Calculated properties

compound	case	method	result
third transition state in the aqueous cleavage of the Si-N bond of Si(NH2)2-NH in the ring Si(NH2)2NH(SiH2NH) (a cluster model of silicon nitride) by HF with H3O⁺	3 further explicit waters, etchant at 1 mol/L, its parts already together, associative path; at this point: Si-N breaks	ωB97M-V/SMD//B3LYP-D4	Wiberg bond order between the central Si and the leaving N 0.15; IAO charge on the central Si atom 1.86 e; IAO charge on the leaving N -1.02 e
first transition state in the aqueous cleavage of the Si-N bond of Si(NH2)2(OH)-NHSiH3 (a cluster model of silicon nitride) by NH2OH (by its O)	3 further explicit waters, etchant at 1 mol/L, associative path; at this point: Si-O forms	ωB97M-V/SMD//B3LYP-D4	Wiberg bond order between the central Si and the leaving N 0.73; IAO charge on the central Si atom 1.74 e; IAO charge on the leaving N -1.20 e; Wiberg bond order of the Si–O bond being formed 0.17
second transition state in the aqueous cleavage of the Si-N bond of Si(NH2)F2-N(SiH3)2 (a cluster model of silicon nitride) by F⁻	3 further explicit waters, etchant at 1 mol/L, associative path; at this point: Si-O forms and 2 H transfers	ωB97M-V/SMD//B3LYP-D4	Wiberg bond order between the central Si and the leaving N 0.62; IAO charge on the central Si atom 1.87 e; IAO charge on the leaving N -1.31 e; Wiberg bond order of the Si–O bond being formed 0.31
intermediate 2 of the aqueous Si(NH2)2F-NHSiH3 + OH⁻ reaction (silicon nitride cluster model, Si–N cleavage)	1 further explicit water, etchant at 1 mol/L, associative path; at this point: adduct	ωB97M-V/SMD//B3LYP-D4	Wiberg bond order between the central Si and the leaving N 0.34; IAO charge on the central Si atom 1.80 e; IAO charge on the leaving N -0.98 e; Si-O Wiberg bond order (new bond) 0.73
the first transition state in the aqueous cleavage of the Si-N bond of Si(NH2)2-NH in the ring Si(NH2)2NH(SiH2NH) (a cluster model of silicon nitride) by water	3 further explicit waters, in pure water, associative path; at this point: Si-O forms and H transfer	ωB97M-V/SMD//B3LYP-D4	Wiberg bond order between the central Si and the leaving N 0.78; IAO charge on the central Si atom 1.74 e; IAO charge on the leaving N -1.20 e; Wiberg bond order of the Si–O bond being formed 0.08
first transition state in the aqueous cleavage of the Si-N bond of SiF3-NHSiH3 (a cluster model of silicon nitride) by acid hydrolysis with H3O⁺	3 further explicit waters, etchant at 1 mol/L, associative path; at this point: Si-O forms	ωB97M-V/SMD//B3LYP-D4	Wiberg bond order between the central Si and the leaving N 0.84; IAO charge on the central Si atom 2.02 e; IAO charge on the leaving N -1.20 e; Wiberg bond order of the Si–O bond being formed 0.21
second intermediate in the aqueous cleavage of the Si-N bond of Si(OH)3-N(SiH3)2 (a cluster model of silicon nitride) by NH2OH (by its O)	3 further explicit waters, etchant at 1 mol/L, associative path; at this point: adduct	ωB97M-V/SMD//B3LYP-D4	Wiberg bond order between the central Si and the leaving N 0.33; IAO charge on the central Si atom 1.84 e; IAO charge on the leaving N -1.11 e
the third transition state in the aqueous cleavage of the Si-N bond of Si(NH2)2F-NHSiH3 (a cluster model of silicon nitride) by water (helped by F⁻)	3 further explicit waters, etchant at 1 mol/L, associative path; at this point: 2 H transfers	ωB97M-V/SMD//B3LYP-D4	Wiberg bond order between the central Si and the leaving N 0.50; IAO charge on the central Si atom 1.81 e; IAO charge on the leaving N -1.01 e
fourth transition state in the aqueous cleavage of the Si-N bond of SiF3-NHSiH3 (a cluster model of silicon nitride) by water (helped by NH3)	3 further explicit waters, etchant at 1 mol/L, associative path; at this point: H transfer	ωB97M-V/SMD//B3LYP-D4	Wiberg bond order between the central Si and the leaving N 0.43; IAO charge on the central Si atom 1.98 e; IAO charge on the leaving N -0.95 e
transition state 3 for aqueous-phase rupture of the Si–N bond by OH⁻ in a Si(NH2)3-NH2 cluster representing silicon nitride	3 further explicit waters, etchant at 1 mol/L, associative path; at this point: Si-N breaks and H transfer	ωB97M-V/SMD//B3LYP-D4	Wiberg bond order between the central Si and the leaving N 0.22; IAO charge on the central Si atom 1.74 e; IAO charge on the leaving N -0.80 e
first transition state in the aqueous cleavage of the Si-N bond of Si(OSiH3)3-NHSiH3 (a cluster model of silicon oxynitride) by OH⁻	3 further explicit waters, etchant at 1 mol/L, associative path; at this point: Si-O forms	ωB97M-V/SMD//B3LYP-D4	Wiberg bond order between the central Si and the leaving N 0.79; IAO charge on the central Si atom 1.85 e; IAO charge on the leaving N -1.18 e; Wiberg bond order of the Si–O bond being formed 0.15
transition state 3 for aqueous-phase rupture of the Si–N bond by H₂O with NH3 assistance in a SiF3-NHSiH3 cluster representing silicon nitride	3 further explicit waters, etchant at 1 mol/L, associative path; at this point: H transfer	ωB97M-V/SMD//B3LYP-D4	Wiberg bond order between the central Si and the leaving N 0.57; IAO charge on the central Si atom 1.99 e; IAO charge on the leaving N -1.03 e